Simulation summary

Within GLLB-SC, SrI2 (Fm-3m, #225) ((001) plane strained biaxially by +3%) (remark: doubtful) is found to have a mean electron effective mass of 0.53 m_e.
Within PBE+D3, ordered ZnGeAs0.5P1.5 (C2, #5) (external pressure of 6 GPa) is found to have a mean electron effective mass of 0.36 m_e.
Within DFT-PBE, ordered Sn0.5Ge0.25Si0.25O2 (Cmm2, #35) is found to have a mean electron effective mass of 0.19 m_e.
Within DFT (LDA), Al3LuO6 (R3, #146) is found to have a mean electron effective mass of 0.40 m_e.
MgGe3O7 (C2, #5) was studied in vdW-DF-cx, where its mean electron effective mass equals 0.30 m_e.
Within DFT (LDA), a free-standing 2D crystal of ordered GeTe0.5Se0.5 (+1% uniaxial strain along the shortest lattice vector) is found to have a mean electron effective mass of 0.12 m_e.
AlB5N6 (Amm2, #38) (external pressure of 4.5 GPa) was studied in rev-vdW-DF2, where its mean electron effective mass equals 0.49 m_e.
ordered Sn0.125Si0.375Ge0.5 (P-4m2, #115) (-0.8% [001] uniaxial strain) was studied in GFN1-xTB (tight binding) (remark: doubtful: the gap is so narrow that the bands may be inverted), where its mean electron effective mass equals 0.31 m_e.
Within PBE+D3(BJ), ordered Ge0.25Si0.75O2 (C2/m, #12) is found to have a mean electron effective mass of 0.42 m_e.
Within PBE+U, ZnSiN2 (P2_1/c, #14) ((001) biaxial strain, ε∥ = -1.5%, ε⊥ = 0) is found to have a mean electron effective mass of 0.33 m_e.
Within DFT (LDA), ordered MgSn0.5Si0.5N2 (I-4, #82) is found to have a mean electron effective mass of 0.28 m_e.
ordered Sn0.75Si0.25O2 (Cmmm, #65) was studied in DFT-PBE, where its mean electron effective mass equals 0.21 m_e.
SnHfCl8 (P2, #3) (uniaxial [100] strain of -4.5%, laterally clamped) was studied in PBE+D3(BJ), where its mean electron effective mass equals 2.28 m_e.
Within DFT-PBEsol, CuPt-ordered In0.5Ga0.5P is found to have a mean electron effective mass of 0.08 m_e. In experiments on In0.5Ga0.5P (partially ordered, R3m), the electron mass is 0.08 m_e (film, from linear shift of interface free-electron to acceptor line in GaAs/In0.5Ga0.5P heterostructure, magneto-photoluminescence).
Within DFT (LDA), LiC (Immm, #71) ((100) plane strained biaxially by -2.25%) is found to have a mean electron effective mass of 0.54 m_e.
Within rSCAN, ordered MoS0.5SeTe0.5 (P3m1, #156) ((0001) plane strained biaxially by +0.75%) is found to have a mean electron effective mass of 0.60 m_e.
Within DFT (LDA), ordered Sr0.5Ca0.5O (R-3m, #166) (-1.2% [0001] uniaxial strain) (remark: doubtful: the differences between the cells may be largely numerical noise or rounding) is found to have a mean electron effective mass of 0.53 m_e.
Within DFT-PBEsol, Ti2ZrPb3O9 (Pm, #6) ((001) plane strained biaxially by +0.75%) (remark: doubtful) is found to have a mean electron effective mass of 0.98 m_e.
Within DFT-PBE, Mg2GeO4 (P-3m1, #164) (-0.8% [11-20] uniaxial strain) is found to have a mean electron effective mass of 0.37 m_e.
Within DFT-PBEsol, rhombohedral TiBaO3 (R3m, #160) (+0.8% [0001] uniaxial strain) (remark: doubtful) is found to have a mean electron effective mass of 1.09 m_e. When TiBaO3 (P4mm) is measured, the electron mass is 6.5 m_e (n-type).
SnTiCa2O6 (Pmm2, #25) (external pressure of 8 GPa) was studied in DFT-PBEsol (remark: doubtful), where its mean electron effective mass equals 1.24 m_e.
TaAlO4 (Cmc2_1, #36) ((001) plane strained biaxially by +0.75%) was studied in DFT-PBE (remark: doubtful), where its mean electron effective mass equals 2.14 m_e.
A free-standing 2D crystal of ordered PbS0.5Se0.5 was studied in DFT-PBE (remark: doubtful), where its mean electron effective mass equals 0.14 m_e.
TaLaSn2O6 (Pmm2, #25) was studied in DFT-PBEsol, where its mean electron effective mass equals 0.38 m_e.
NbScO4 (P-4m2, #115) was studied in AM05 (remark: doubtful), where its mean electron effective mass equals 0.60 m_e.
Within DFT-PBEsol, AlGaO3 (R-3c, #167) is found to have a mean electron effective mass of 0.31 m_e.
Within DFT (LDA), Ga2CS (P3m1, #156) is found to have a mean electron effective mass of 0.38 m_e.
Within DFT-PBEsol, InScN2 (P3m1) is found to have a mean electron effective mass of 0.20 m_e.
LaGe2TaO8 (I-4m2, #119) was studied in rSCAN, where its mean electron effective mass equals 0.45 m_e.
SnTiPb2O6 (I4mm, #107) (external pressure of 6 GPa) was studied in r2SCAN+rVV10, where its mean electron effective mass equals 0.31 m_e.
ferroelectric LiTaO3 (R3c) (+1% biaxial strain in the (0001) plane) was studied in GLLB-SC (remark: doubtful), where its mean electron effective mass equals 1.25 m_e.
Within DFT-PBEsol, AlIn2Cu3O6 (C2/m, #12) ((001) biaxial strain, ε∥ = +3%, ε⊥ = 0) is found to have a mean electron effective mass of 0.46 m_e.